Simulation summary

We ran HSE on Zn on the Al site (13-fold site) in beta-Mn3Al9Si (1 in 18) (remark: doubtful: the moment doesn't fit the electron count, so bands are partly filled on this k-mesh) and found that its calculated gap between filled and empty levels is 0.000 eV, its net spin moment of the cell is 12.25 μB and its largest spin moment on one atom is 2.879 μB.
When ScZrInGa [P4mm, No. 99] is calculated with HSE, the calculated band gap is 0.00 eV.
We ran r²SCAN on a neutral native Co interstitial in CoPdO3 [R-3, No. 148] (40-atom cell) and found that its largest shift of a host atom is 0.386 Å.
When the (110) surface of Sc4GeTe4 [C2/m, No. 12] (3.8 Å film) is calculated with LDA (remark: doubtful: it includes the strain energy of another functional's geometry), the surface energy is 0.85 J/m².
When a neutral native N interstitial in InAl5N3P3 [P3m1, No. 156] (48-atom cell) is calculated with r2SCAN-L, the density of states within about 0.4 eV of the Fermi level is 0.125 states/eV per atom.
We ran r²SCAN on a neutral Au-on-Zn antisite in Mg2Sc2Au2AgZn [P-4m2, No. 115] (32-atom cell) and found that its density of states within about 0.4 eV of the Fermi level is 0.500 states/eV per atom.
When the (100) surface of MnAuO3 [P21/m] (8.9 Å film) is calculated with r²SCAN (remark: not the ground state), the work function is 6.81 eV.
When Fe3Pd4Ni [I4/mmm, No. 139] is calculated with HSE, the magnetic moment is 1.51 μB per atom.
When TlCuS [P4/nmm, No. 129] is calculated with HSE, the calculated band gap is 0.65 eV.
When Rb2TcCl6 [Fm-3m, No. 225] is calculated with vdW-DF2, the density of states within about 0.4 eV of the Fermi level is 0.880 states/eV per atom.
We ran HSE12 on RuPt [P4/nmm, No. 129] and found that its density of states within about 0.4 eV of the Fermi level is 0.635 states/eV per atom.
We ran GGA-PBEsol on DyTi2In3Ga [Fmm2] and found that its density is 7.882 g/cm³, its mean distance to the nearest neighbour is 2.833 Å, its lattice constant a is 5.596 Å, its lattice constant b is 9.953 Å, its lattice constant c is 10.17 Å and its mean distance from Ga to its 9 nearest neighbours is 2.878 Å.